r2SCAN+rVV10 run on polar orthorhombic (Pca21) ZrO2 with Er on 18.8% of the cation sites and compensating vacancies on 4.69% of the O sites, relaxed lattice parameters and positions (zero stress), one Zr26Er6O61 SQS, no configurational averaging (remark: the polar phase is strongly distorted; a more distorted form of the stress-free polar phase is lower) finished: mean Bader charge of Er = 2.20 e, mean Bader charge of Zr = 2.68 e, mean Bader charge of O = -1.36 e
rev-vdW-DF2 run on MoOCp adsorbed on Mo(110) finished: Mo-O bond length within the adsorbate = 2.07 Å
PBEsol on r2SCAN geometries run on Ir in No. 225, Pb substituting for Ir at the (111) coherent twin boundary (remark: not checked against measurements) finished: segregation energy (on the site nearest the fault plane, negative if bound) = -0.111 eV
transition-state theory on r2SCAN+rVV10 run on one Cl atom + free-standing SV graphene (one C vacancy) (remark: not checked against measurements; the atom probably desorbs more easily than it passes; rough, by a factor of ten or more; no tunnelling) finished: log10 of the rate of crossing the barrier through the sheet in s⁻¹ (from where it lands, 25 °C) = -56.3, log10 of the prefactor for crossing the barrier through the sheet in s⁻¹ (from where it lands, 25 °C) = 12.0, log10 of the rate of crossing the barrier through the sheet in s⁻¹ (from where it lands, 400 °C) = -18.2, log10 of the prefactor for crossing the barrier through the sheet in s⁻¹ (from where it lands, 400 °C) = 12.1
HSE06+D3(BJ)//r2SCAN+rVV10 run on Pd_6/α-cristobalite SiO2(101) with 4.9 single Si–OH groups per nm², lowest-energy structure found, unreacted with the surface (remark: the same calculation in r2SCAN+rVV10 missed its lab check; may include a change of the surface itself) finished: binding energy per atom against isolated adatoms (positive if bound) = 0.88 eV, binding energy per atom against free atoms (positive if bound) = 1.85 eV, energy to split into adsorbed clusters of 4 and 2 atoms = 1.85 eV
ωB97M-V//r2SCAN+rVV10 run on otherwise clean Al0.25Ga0.75N(10-10), reaction CH3* + H* → CH4(g) (recombinative desorption) at two bonded surface atoms (Ga-CH3 and N-H), 1.29 nm² cell (remark: r2SCAN+rVV10 missed its lab check on barriers; one random arrangement of the alloy) finished: activation barrier = 2.61 eV, reverse barrier (from the adsorbed products) = 1.13 eV
rev-vdW-DF2//r2SCAN+rVV10 run on amorphous TiO2 with 4.1×10¹⁴ OH/cm², reaction O-H* + Ru(EtCp)2 → O-Ru(EtCp)* + EtCpH (Ru(EtCp)2 = bis(ethylcyclopentadienyl)ruthenium) at a full inhibitor layer of pyridine (bound by pyridine + H* → C5H6N*; 1.4 per nm²), less one molecule per cell,, 1.46 nm² of surface per supercell (remark: not checked against measurements; one patch of a glass that a learned potential made) finished: transition-state energy (relative to the separated reactants) = 1.01 eV, activation barrier (from the adsorbed state) = 1.81 eV, shift of the transition-state energy by the inhibitor (inhibited less uninhibited surface, each at its best site) = 0.55 eV, reaction energy (from the separated reactants to the adsorbed products) = 0.31 eV, reaction energy (from the separated reactants to the separated products) = 1.15 eV
r2SCAN run on Al7BN8 in Cm, Ga on Al's site, an ordered alloy, on the 4b site with 4 N neighbours at a mean 1.90 Å (remark: this charge state isn't settled; may be far off, from a poor partition) finished: Bader charge of the Ga atom (defect charge -2) = 1.63 e
PBE0-D3(BJ)//ωB97X-D3(BJ) run on the gas-phase dissociative electron attachment e⁻ + SiMe3(SMe) → SiMe2(SMe) + CH3⁻ (remark: not checked against measurements) finished: thermochemical threshold energy at 0 K = 3.77 eV
r2SCAN-D4//ωB97X-D3(BJ) run on gas-phase reaction H2O + cyclo[OSiH2OSiH2] → HOSiH2OSiH2OH, second reactant: a molecular model of a siloxane ring of two Si; surface modeled: silica (remark: not checked against measurements) finished: activation enthalpy at 298 K (from separated reactants, singlet path) = 32.8 kJ/mol
PBE0-D3(BJ) run on gas-phase reaction MoOF4 → MoF4 + O (remark: not checked against measurements) finished: reaction enthalpy at 298 K = 552.5 kJ/mol, reaction entropy at 298 K and 1 bar = 169 J/(mol K)
ωB97M-V/SMD//B3LYP-D4 with no outer waters run on aqueous conversion of [TaO(OH)4(H2O)]⁻ (distorted octahedral, singlet) to [TaO(OH)4]⁻ (trigonal bipyramidal, singlet), reaction balanced with liquid water (remark: not checked against measurements) finished: standard Gibbs energy change at 25 °C = -0.4 kJ/mol
transition-state theory on RPBE//r2SCAN+rVV10 run on H/Si(001)-(2×1), H-covered everywhere but the reaction site, reaction SiH2Cl* + H* → SiH2* + HCl(g) (elimination from an adsorbed fragment; the group's Cl leaves with the other site's H, and its Si atom bonds to that site) at the two atoms of one dimer (Si-SiH2Cl and Si-H), slab model with a 2.36 nm² lateral cell (remark: not checked against measurements) finished: log10 of the rate constant of crossing the barrier in s⁻¹ (from the start of the path, 400 °C) = -4.8, log10 of the rate constant of crossing the barrier in s⁻¹ (from the start of the path, 600 °C) = -0.7, log10 of the rate constant of crossing the barrier in s⁻¹ (from the start of the path, 800 °C) = 1.9, log10 of the rate constant of crossing the barrier in s⁻¹ (from the start of the path, 1000 °C) = 3.6
ωB97X-D3(BJ) run on gas-phase silylation TS for TiBr4 + SiHCl3 → Ti(SiCl3)Br3 + HBr, via the spin-singlet route finished: H-Br distance (forming bond) = 1.50 Å, H-Br Mayer bond order (forming bond) = 0.67
r2SCAN+rVV10 run on (01-12) surface of α-AlF3 at its pentacoordinate site, reaction Al(HCOO)* + F* + HCOOH(g) → Al(HCOO)2* + HF(g) at a top Al atom (originally bonded to 5 F), periodic surface cell, 1.92 nm² in area (remark: not checked against measurements; a state may be metastable) finished: reaction energy of the ligand's uptake = 0.10 eV
PBEsol (partly with r2SCAN force constants) + T-matrix and Boltzmann transport run on wurtzite BeO in No. 186, magnesium at the beryllium position, q = -2, defect density 1×10²⁰ cm⁻³, without phonon-carrier scattering (remark: the same calculation in r2SCAN missed its lab check on dopants that give free carriers; the defect's scattering is probably a little low) finished: mean phonon-defect scattering rate (3 THz) = 55 ns⁻¹, mean phonon-defect scattering rate (4 THz) = 360 ns⁻¹, mean phonon-defect scattering rate (6 THz) = 190 ns⁻¹, mean phonon-defect scattering rate (8 THz) = 270 ns⁻¹, mean phonon-defect scattering rate (12 THz) = 230 ns⁻¹, mean phonon-defect scattering rate (16 THz) = 240 ns⁻¹
LAK on r2SCAN geometries run on amorphous multicomponent oxide with In, Ga and Zn cations in a mole ratio of 3:1:2, O atom (neighbours Zn at 1.96 Å (which has 5 O), In at 2.19 Å (5 O), In at 2.22 Å (6 O), In at 2.41 Å (5 O); 2.69 Å from the defect) at interstitial H (charge 0; as H on metal; nearest metals In at 2.4 Å, Zn at 2.7 Å, Zn at 2.8 Å, Zn at 3.0 Å and In at 3.1 Å) (remark: a learned potential made the glass; the structure isn't a minimum in HSE06; this form is never the stable one in HSE06) finished: net s spin on the atom (in its PAW sphere) = 0.001 electrons, net p spin on the atom (in its PAW sphere) = 0.050 electrons
PBEsol run on (110) face of germanium with one hydrogen atom chemisorbed on each outermost atom, band of the Ge-H stretch of GeH bonded to three Ge (12 modes per cell), computational cell 1.4 nm² in area (remark: not checked against measurements) finished: infrared intensity (per cell, field normal to the surface) = 170 km/mol
PBEsol ΔSCF on r2SCAN+rVV10 geometries run on (2×2)-O_hcp/Ru(0001) at θ_O = 0.25, N atom (bonded to H and 2 C) of intact adsorbed imidazole, surface coverage 0.99 nm⁻² (remark: its lab check passed, but had no case like this; the hole is probably overscreened in this small cell) finished: core-level N 1s binding energy (from the Fermi level, calibrated to one measured line) = 401.25 eV
scalar-relativistic CCSD(T) run on an isolated pair of neutral N and Ca atoms, lowest electronic state found, relative to the separate atoms (remark: not checked against measurements) finished: interaction energy (0.35 Å apart) = 923.0 eV, interaction energy (0.4 Å apart) = 670.0 eV, interaction energy (0.45 Å apart) = 503.1 eV, interaction energy (0.6 Å apart) = 221.2 eV, interaction energy (0.7 Å apart) = 124.5 eV, interaction energy (0.8 Å apart) = 70.58 eV
RPBE run on the Σ17 (334)[1-10] symmetric tilt grain boundary in fcc Al (remark: the same calculation in r2SCAN missed its lab check) finished: grain boundary energy = 0.384 J/m²
HSE06 ΔSCF on r2SCAN+rVV10 geometries run on β-Si3N4(0001) with 6.0 NH2 and 6.0 NH per nm², C atom (in a molecule with no bond to the surface; bonded to 2 O and C) of intact adsorbed acetic acid, coverage 0.67 per nm² (remark: not checked against measurements; less sure, as electrons probably drifted into a level that the hole pulls down) finished: core-level C 1s binding-energy shift (relative to C bonded to 2 O and C in gaseous AcOH) = -2.35 eV
transition-state theory on rev-vdW-DF2//r2SCAN+rVV10 (no better than guessing on published processes) run on bare Cu(111) versus amorphous HfO2 with 6.7 OH per nm², initial uptake of methoxo(methyl)bis(methylcyclopentadienyl)hafnium after the inhibitor butylphosphonic acid (100 Pa; a full layer wherever it stays), precursor at 10 Pa (remark: this method missed its lab check on sticking probabilities; first steps on ideal surfaces, not a film's selectivity; one patch of a glass that a learned potential made; the limits are for a further step that takes 1 s or no time; this approach missed its lab check on selectivity; uptake on Cu(111) is rough; uptake on HfO2 is rough) finished: lower limit of log10 of the uptake rate on Cu(111) over that on HfO2 (150 °C) = -35.1, lower limit of log10 of the uptake rate on Cu(111) over that on HfO2 (250 °C) = -30.8, lower limit of log10 of the uptake rate on Cu(111) over that on HfO2 (350 °C) = -27.9, upper limit of log10 of the uptake rate on Cu(111) over that on HfO2 (150 °C) = -27.7, upper limit of log10 of the uptake rate on Cu(111) over that on HfO2 (250 °C) = -22.3, upper limit of log10 of the uptake rate on Cu(111) over that on HfO2 (350 °C) = -18.7
rev-vdW-DF2//r2SCAN+rVV10 run on clean Ge(001)-(2×1), reaction SiH4(g) → SiH3* + H* (dissociative adsorption; SiH3 goes to the Sn atom and H to the Ge atom) at neighbouring atoms of two dimers in one row (bare Ge and bare Sn), slab model with a 2.56 nm² lateral cell (remark: not checked against measurements) finished: adsorption energy before reaction (negative if bound) = -0.28 eV, reaction energy (from the separated reactants to the product) = -0.62 eV